DFT results

Br/TiN(100) with 1.4 Br atoms nm⁻² adsorbed on the originally clean surface, reaction 1/2 Br2(g) → Br(surface), 0.71 nm² cell / r2SCAN+rVV10 (remark: not checked against measurements) / mean reaction energy between zero coverage and this coverage -2.54 eV